Compound; Symmetry; Method; Remark; Result
Sr2ScNbO6; P21/c; DFT (r2SCAN); -; "Vzz at the Sr nucleus -3.84 ×10²¹ V/m²; Sr-site field-gradient asymmetry parameter 0.55; magnitude of CQ(Sr) 28.3 MHz; max. NQR freq. (Sr) 4.61 MHz; Vzz at the Sc nucleus 0.34 ×10²¹ V/m²; Sc-site field-gradient asymmetry parameter 0.59"
orthorhombic CaPdAs; No. 62; DFT (r2SCAN); -; "Bader volume averaged over Ca sites 14.1 Å3; Bader volume averaged over Pd sites 23.7 Å3; Bader volume averaged over As sites 26.7 Å3"
tetragonal Sr₄AlSb₄; No. 137; r²SCAN+rVV10; -; "reflectivity (450 nm) 33 %; reflectivity (550 nm) 29 %; reflectivity (633 nm) 28 %; reflectivity (650 nm) 27 %"
trigonal InGaVF₆; No. 149; r²SCAN+U; -; Curie–Weiss θ -2.0 K
ScRu2Ga; P4/mmm; DFT (r2SCAN); -; bulk modulus K 178 GPa
tetragonal TaNb₁₄In; No. 123; DFT (r2SCAN); -; "plasma energy ħω_p 5.20 eV; root mean square (RMS) electron velocity on the Fermi surface 4.06 ×10⁵ m/s; ρ0 × λ 8.19 ×10⁻¹⁶ Ω m²"
rhombohedral Y₂NiAl₆Si₄; No. 166; DFT (r2SCAN); metallic, and in good metals electrons carry most of the heat; "bulk-to-shear modulus ratio 1.56; longitudinal wave speed cL 6.99 km/s; vt 4.11 km/s; mean sound velocity vm 4.56 km/s; θ_Debye 510 K; lower limit of lattice thermal conductivity 1.2 W/(m K)"
tetragonal Cu₁₂Al₃Ge; No. 123; DFT (r2SCAN); -; cell volume per atom 12 Å^3/atom
monoclinic PdAu₆Zn₂; No. 12; DFT (r2SCAN); -; "real permittivity ε′ at 633 nm -11; ε2 at 633 nm 14"
orthorhombic Ni₃P; No. 62; DFT (r2SCAN); -; "abs. cross section per particle volume (small sphere in water, 400–700 nm) 21 μm²/μm³; abs. cross section per particle volume (small sphere in water, 700–1350 nm) 5.1 μm²/μm³"
PdZn5; Cmmm; DFT (r2SCAN); -; "L* value 87; redness (a*) 1; color parameter b* 3; CIELAB chroma C* 3"
monoclinic MgZnBr₄; No. 12; r²SCAN+rVV10; -; "in-plane conduction-band effective mass 0.33 m0; m*_DOS (electrons) 0.39 m0; electron effective density of states (Nc) at room temperature 6.2e+18 cm⁻³; energy separation between the two lowest conduction bands 1.67 eV; effective mass of holes 1.7 m0; in-plane hole effective mass 1.3 m0"